BaGa$_2$H$_2$ in P$\bar{3}$m1, trigonal, +3% [0001] uniaxial strain / r²SCAN (remark: doubtful; without LO-TO splitting) / highest zone-center phonon frequency: 1467 cm-1
CdZnO$_2$ in P3m1, trigonal, under 5 GPa pressure / PBE+U (remark: without LO-TO splitting) / highest zone-center phonon frequency: 560 cm-1
MgZn$_5$S$_3$Se$_3$ in Pm, monoclinic / LAK / calculated band gap: 2.66 eV
SbFeO$_3$ in R3m, rhombohedral / PET-OMat-S (machine-learned potential) / shear modulus (Hill average): 22.21 GPa / Young's modulus (Hill average): 60.67 GPa / elastic constant C11: 171.9 GPa / elastic constant C12: 81.34 GPa / elastic constant C13: 21.53 GPa / elastic constant C33: 118.5 GPa